First-principles data

Task: estimate the r²SCAN result for La3BiO7 (Cmcm).
Answer: La 5d PDOS per atom integrated over occupied states 1.1, mean energy of the filled lanthanum 5d states measured from the valence band edge -1.99 eV, La 4f PDOS per atom integrated over occupied states 0.2, mean energy of the filled lanthanum 4f states measured from the valence band edge -1.04 eV, Bi 6s PDOS per atom integrated over occupied states 1.0 and mean energy of the filled bismuth 6s states measured from the valence band edge -8.60 eV

Task: estimate the r²SCAN result for CaAu2GaAl (P4/nmm).
Answer: Au 5d PDOS per atom integrated over occupied states 9.6, centroid of the occupied Au 5d PDOS (E_F = 0) -5.34 eV, Ga 4s PDOS per atom integrated over occupied states 1.5, centroid of the occupied Ga 4s PDOS (E_F = 0) -6.56 eV, Ga 4p PDOS per atom integrated over occupied states 2.7 and centroid of the occupied Ga 4p PDOS (E_F = 0) -3.11 eV

Task: estimate the r²SCAN+rVV10 result for C11H11FN2O (P2_1).
Answer: C 2p PDOS per atom integrated over occupied states 2.8, mean energy of the filled carbon 2p states measured from the valence band edge -4.85 eV, H 1s PDOS per atom integrated over occupied states 0.7, mean energy of the filled hydrogen 1s states measured from the valence band edge -5.96 eV, O 2p PDOS per atom integrated over occupied states 4.8 and mean energy of the filled oxygen 2p states measured from the valence band edge -3.37 eV

Task: estimate the r²SCAN result for Cs4SrU3O12 (Im-3m).
Answer: O 2p PDOS per atom integrated over occupied states 4.7 and mean energy of the filled oxygen 2p states measured from the valence band edge -1.90 eV

Q: What does r²SCAN+rVV10 give for C9H9NO2 (P-1)?
A: The C 2p PDOS per atom integrated over occupied states is 2.7, the mean energy of the filled carbon 2p states measured from the valence band edge is -5.10 eV, the H 1s PDOS per atom integrated over occupied states is 0.6, the mean energy of the filled hydrogen 1s states measured from the valence band edge is -5.68 eV, the O 2p PDOS per atom integrated over occupied states is 4.4 and the mean energy of the filled oxygen 2p states measured from the valence band edge is -3.79 eV.

Q: What does r²SCAN+U give for FeRhSbO6 (P-31c)?
A: The Sb 5p PDOS per atom integrated over occupied states is 1.0, the centroid of the occupied Sb 5p PDOS (E_F = 0) is -5.71 eV, the O 2p PDOS per atom integrated over occupied states is 5.0 and the centroid of the occupied O 2p PDOS (E_F = 0) is -3.66 eV.

Task: estimate the r²SCAN+rVV10 result for C10H12Cl2N2Si (C2/c).
Answer: N 2p PDOS per atom integrated over occupied states 3.5, mean energy of the filled nitrogen 2p states measured from the valence band edge -5.11 eV, H 1s PDOS per atom integrated over occupied states 0.8, mean energy of the filled hydrogen 1s states measured from the valence band edge -4.83 eV, Si 3p PDOS per atom integrated over occupied states 1.8 and mean energy of the filled silicon 3p states measured from the valence band edge -3.27 eV

Q: What does r²SCAN give for ScCoAl (Amm2)?
A: The Sc 3d PDOS per atom integrated over occupied states is 1.9, the centroid of the occupied Sc 3d PDOS (E_F = 0) is -1.84 eV, the Co 3d PDOS per atom integrated over occupied states is 7.8, the centroid of the occupied Co 3d PDOS (E_F = 0) is -2.27 eV, the Al 3p PDOS per atom integrated over occupied states is 2.6 and the centroid of the occupied Al 3p PDOS (E_F = 0) is -3.06 eV.

Q: What does r²SCAN+U+rVV10 give for CsCuCoBr5 (P-1)?
A: The Br 4p PDOS per atom integrated over occupied states is 5.5 and the mean energy of the filled bromine 4p states measured from the valence band edge is -2.21 eV.

Q: What does r²SCAN give for Nb2RuPd (P4/mmm)?
A: The Nb 4d PDOS per atom integrated over occupied states is 4.1, the centroid of the occupied Nb 4d PDOS (E_F = 0) is -2.46 eV, the Ru 4d PDOS per atom integrated over occupied states is 7.2, the centroid of the occupied Ru 4d PDOS (E_F = 0) is -2.82 eV, the Pd 4d PDOS per atom integrated over occupied states is 9.2 and the centroid of the occupied Pd 4d PDOS (E_F = 0) is -3.65 eV.

Q: What does r²SCAN+U give for SrNiF4 (P21/c)?
A: The Ni 3d PDOS per atom integrated over occupied states is 8.1, the mean energy of the filled nickel 3d states measured from the valence band edge is -1.54 eV, the F 2p PDOS per atom integrated over occupied states is 5.8 and the mean energy of the filled fluorine 2p states measured from the valence band edge is -2.72 eV.

Q: What does r²SCAN+U give for La3AgMn4O12 (P2)?
A: The Mn 3d PDOS per atom integrated over occupied states is 4.8, the centroid of the occupied Mn 3d PDOS (E_F = 0) is -4.49 eV, the O 2p PDOS per atom integrated over occupied states is 4.9 and the centroid of the occupied O 2p PDOS (E_F = 0) is -3.60 eV.

Q: What does r²SCAN give for CaLa3GaSi3 (Pmm2)?
A: The La 5d PDOS per atom integrated over occupied states is 2.2, the centroid of the occupied La 5d PDOS (E_F = 0) is -1.96 eV, the La 4f PDOS per atom integrated over occupied states is 0.1, the centroid of the occupied La 4f PDOS (E_F = 0) is -1.68 eV, the Ga 4s PDOS per atom integrated over occupied states is 1.3 and the centroid of the occupied Ga 4s PDOS (E_F = 0) is -6.13 eV.

Q: What does r²SCAN give for Y3CuSe6 (P2_1/m)?
A: The Y 4d PDOS per atom integrated over occupied states is 1.8, the Cu 3d PDOS per atom integrated over occupied states is 9.7, the mean energy of the filled copper 3d states measured from the valence band edge is -1.92 eV, the Se 4p PDOS per atom integrated over occupied states is 4.6 and the mean energy of the filled selenium 4p states measured from the valence band edge is -2.76 eV.

Task: estimate the r²SCAN result for Th2MgRuTl (P21/m).
Answer: Tl 6s PDOS per atom integrated over occupied states 1.5, centroid of the occupied Tl 6s PDOS (E_F = 0) -6.96 eV, Tl 6p PDOS per atom integrated over occupied states 2.6 and centroid of the occupied Tl 6p PDOS (E_F = 0) -1.82 eV

Task: estimate the r²SCAN+U result for NpPuO4 (R-3m).
Answer: Pu 5f PDOS per atom integrated over occupied states 4.8, mean energy of the filled plutonium 5f states measured from the valence band edge -1.88 eV, O 2p PDOS per atom integrated over occupied states 4.7 and mean energy of the filled oxygen 2p states measured from the valence band edge -3.36 eV

Q: What does r²SCAN give for TaMnGaC (P6_3mc)?
A: The Ga 4p PDOS per atom integrated over occupied states is 2.3, the centroid of the occupied Ga 4p PDOS (E_F = 0) is -3.47 eV, the C 2p PDOS per atom integrated over occupied states is 3.4 and the centroid of the occupied C 2p PDOS (E_F = 0) is -4.97 eV.

Task: estimate the r²SCAN result for Y3RhGa3Si2 (P-62m).
Answer: Y 4d PDOS per atom integrated over occupied states 2.2, centroid of the occupied Y 4d PDOS (E_F = 0) -2.84 eV, Rh 4d PDOS per atom integrated over occupied states 8.3, centroid of the occupied Rh 4d PDOS (E_F = 0) -2.90 eV, Ga 4s PDOS per atom integrated over occupied states 1.0 and centroid of the occupied Ga 4s PDOS (E_F = 0) -7.19 eV

Task: estimate the r²SCAN+rVV10 result for K2SeI2Br4 (I4/m).
Answer: K 3p PDOS per atom integrated over occupied states 6.0, mean energy of the filled potassium 3p states measured from the valence band edge -12.44 eV, Se 4p PDOS per atom integrated over occupied states 3.3, I 5p PDOS per atom integrated over occupied states 5.3, mean energy of the filled iodine 5p states measured from the valence band edge -1.04 eV and Br 4p PDOS per atom integrated over occupied states 5.4

Task: estimate the r²SCAN result for Zr2Cu2Ga (P4/mbm).
Answer: Zr 4d PDOS per atom integrated over occupied states 3.1, centroid of the occupied Zr 4d PDOS (E_F = 0) -1.90 eV, Cu 3d PDOS per atom integrated over occupied states 9.6, centroid of the occupied Cu 3d PDOS (E_F = 0) -3.59 eV, Ga 4s PDOS per atom integrated over occupied states 1.2 and centroid of the occupied Ga 4s PDOS (E_F = 0) -6.75 eV

Q: What does r²SCAN give for Zr5BiP2 (I4/mcm)?
A: The P 3p PDOS per atom integrated over occupied states is 3.6 and the centroid of the occupied P 3p PDOS (E_F = 0) is -4.12 eV.

Q: What does r²SCAN give for TaFe5 (Cmmm)?
A: The Ta 5d PDOS per atom integrated over occupied states is 4.1, the centroid of the occupied Ta 5d PDOS (E_F = 0) is -3.03 eV, the Fe 3d PDOS per atom integrated over occupied states is 6.8 and the centroid of the occupied Fe 3d PDOS (E_F = 0) is -2.35 eV.

Task: estimate the r²SCAN+rVV10 result for Cs2Rb3KBr6 (C2/m).
Answer: Br 4p PDOS per atom integrated over occupied states 5.8 and mean energy of the filled bromine 4p states measured from the valence band edge -0.36 eV

Task: estimate the r²SCAN result for Ni3AgSb8 (R-3).
Answer: Ni 3d PDOS per atom integrated over occupied states 8.9, centroid of the occupied Ni 3d PDOS (E_F = 0) -2.39 eV, Ag 4d PDOS per atom integrated over occupied states 9.7, centroid of the occupied Ag 4d PDOS (E_F = 0) -5.54 eV, Sb 5s PDOS per atom integrated over occupied states 1.8 and centroid of the occupied Sb 5s PDOS (E_F = 0) -9.35 eV

Task: estimate the r²SCAN result for Sc3CrFe8 (R3m).
Answer: Sc 3d PDOS per atom integrated over occupied states 2.0, centroid of the occupied Sc 3d PDOS (E_F = 0) -1.84 eV, Cr 3d PDOS per atom integrated over occupied states 4.8, centroid of the occupied Cr 3d PDOS (E_F = 0) -2.61 eV, Fe 3d PDOS per atom integrated over occupied states 6.8 and centroid of the occupied Fe 3d PDOS (E_F = 0) -2.39 eV

Q: What does r²SCAN give for MoPt (Amm2)?
A: The Mo 4d PDOS per atom integrated over occupied states is 5.2, the centroid of the occupied Mo 4d PDOS (E_F = 0) is -2.69 eV, the Pt 5d PDOS per atom integrated over occupied states is 8.8 and the centroid of the occupied Pt 5d PDOS (E_F = 0) is -4.29 eV.

Task: estimate the r²SCAN result for Zr3RuGa3Ge2 (P-62m).
Answer: Zr 4d PDOS per atom integrated over occupied states 3.1, centroid of the occupied Zr 4d PDOS (E_F = 0) -2.68 eV, Ru 4d PDOS per atom integrated over occupied states 7.4, centroid of the occupied Ru 4d PDOS (E_F = 0) -2.75 eV, Ga 4s PDOS per atom integrated over occupied states 1.0 and centroid of the occupied Ga 4s PDOS (E_F = 0) -7.67 eV

Q: What does r²SCAN give for CaRu2GeP (I4mm)?
A: The P 3p PDOS per atom integrated over occupied states is 3.5 and the centroid of the occupied P 3p PDOS (E_F = 0) is -4.72 eV.

Q: What does r²SCAN give for Zr5Ir2In4 (Pbam)?
A: The In 5p PDOS per atom integrated over occupied states is 2.3 and the centroid of the occupied In 5p PDOS (E_F = 0) is -2.98 eV.

Task: estimate the r²SCAN result for Y2AgGa (Amm2).
Answer: Y 4d PDOS per atom integrated over occupied states 2.0, centroid of the occupied Y 4d PDOS (E_F = 0) -1.74 eV, Ag 4d PDOS per atom integrated over occupied states 9.7, centroid of the occupied Ag 4d PDOS (E_F = 0) -5.34 eV, Ga 4s PDOS per atom integrated over occupied states 1.2 and centroid of the occupied Ga 4s PDOS (E_F = 0) -6.25 eV

Task: estimate the r²SCAN result for CrMnPd4Ga2 (P4/mmm).
Answer: Cr 3d PDOS per atom integrated over occupied states 4.9, centroid of the occupied Cr 3d PDOS (E_F = 0) -2.02 eV, Mn 3d PDOS per atom integrated over occupied states 5.4, centroid of the occupied Mn 3d PDOS (E_F = 0) -3.65 eV, Pd 4d PDOS per atom integrated over occupied states 9.3 and centroid of the occupied Pd 4d PDOS (E_F = 0) -3.83 eV

Q: What does r²SCAN give for Zr4Co2In4Sn (P2/m)?
A: The In 5p PDOS per atom integrated over occupied states is 2.2, the centroid of the occupied In 5p PDOS (E_F = 0) is -2.96 eV, the Sn 5s PDOS per atom integrated over occupied states is 1.3, the centroid of the occupied Sn 5s PDOS (E_F = 0) is -7.71 eV, the Sn 5p PDOS per atom integrated over occupied states is 2.7 and the centroid of the occupied Sn 5p PDOS (E_F = 0) is -3.24 eV.